Calculated properties

Compound	Space group	Case	Method	Remark	Result
MgO	#225	Sc-on-Mg substitution	r²SCAN with HSE06 band edges	a further charge may be stable; this method missed its lab check	highest stable charge state 1 e; lower limit of the stable charge states 0.00 e
gas-phase reaction Sn(iBu)Cl3 → SnCl3 + iBu	-	-	CCSD(T)//PBE0-D3(BJ)	-	reaction enthalpy for bond cleavage at 298 K 287.6 kJ mol⁻¹